According to r²SCAN+U, tetragonal NpK2F8 in I4/mmm has a minimum Np–F interatomic distance of 2.12 angstrom and a minimum K–F interatomic distance of 2.71 angstrom.

At the r²SCAN+rVV10 level, Tl2CdZnBr6 in P1 shows a minimum Zn–Br interatomic distance of 2.36 angstrom, a minimum Cd–Br interatomic distance of 2.55 angstrom and a minimum Tl–Br interatomic distance of 3.19 angstrom.